{"formula": "ordered Ge0.5Si0.5O2", "sg": "Cmmm", "xc": "PBE", "cell volume per atom [Å3/atom]": 8.9}
{"formula": "Ta2NbN3", "sg": "Amm2", "xc": "PBEsol", "lowest q = 0 optical phonon frequency ν_opt (minus sign if imaginary) [cm^-1]": 149.6}
{"formula": "Bi3SbTe6", "sg": "Pm", "case": "2D sheet, thickness of 2 layers", "xc": "r2SCAN+D3(BJ)", "theoretical bandgap energy [eV]": 0.81}
{"formula": "Pd2Si", "sg": "P-62m", "case": "(10-10) surface, 11.3 Å film", "xc": "PBE", "workfunction [eV]": 4.72, "measured": "Pd2Si (P-62m): work function 5.1 eV"}
{"formula": "Cd6S3Se2Te", "sg": "P3m1", "xc": "PBE", "lattice parameter a [Å]": 4.337, "unit cell dimension c [Å]": 21.30}
{"formula": "MnP-type platinum monosilicide", "case": "(100) surface plane, d_slab = 11.2 Å", "xc": "r²SCAN", "mean nearest-neighbor separation [Å]": 2.386, "slab thickness between the outermost nuclei [Å]": 10.22, "min. internuclear distance [Å]": 2.338}
{"formula": "CoNiSi2As2", "sg": "R3m", "xc": "RPBE", "electronic DOS in a window of about ±0.4 eV centered on the Fermi energy [states/eV per atom]": 0.456}
{"formula": "Hf3Ge2", "sg": "P4/mbm", "case": "Hf-site Nb (NbHf) (4-fold site), site fraction 1/18", "xc": "SCAN", "electronic DOS in a window of about ±0.4 eV centered on the Fermi energy [states/eV per atom]": 0.591}